Br/Rh(111) with 12.1 Br atoms nm⁻² adsorbed on the originally clean surface, 0.75 nm² cell; r2SCAN+rVV10 (remark: a rebuilt layer, which a real surface needn't reach; r2SCAN+rVV10's magnetism here may be an artefact); mean Bader charge before the modification (surface Rh bonded to 1 Br of the added atoms) -0.05 e; mean Bader charge after the modification (surface Rh bonded to 1 Br of the added atoms) 0.12 e; mean length of the intact back bonds to Rh before the modification (surface Rh bonded to 1 Br of the added atoms) 2.668 Å; mean length of the intact back bonds to Rh after the modification (surface Rh bonded to 1 Br of the added atoms) 2.667 Å
(10-10) surface of GaN, capped with one NH2 per top-layer Ga and one H per top-layer N, after uptake of 6.1 HF per nm², 0.99 nm² cell; r2SCAN+rVV10; mean Bader charge before the modification (surface Ga bonded to 2 F of the added atoms) 1.69 e; mean Bader charge after the modification (surface Ga bonded to 2 F of the added atoms) 1.87 e; mean length of the intact back bonds to N before the modification (surface Ga bonded to 2 F of the added atoms) 1.954 Å; mean length of the intact back bonds to N after the modification (surface Ga bonded to 2 F of the added atoms) 1.989 Å